DFT results

[r2SCAN+rVV10] rhombohedral bismuth telluride in R-3m, no. 166, S substituting for Te, Wyckoff position 6c, coordinated by 3 Bi and 2 Te at 3.36 Å on average: Bader charge of the S atom (defect charge 0) = -0.82 e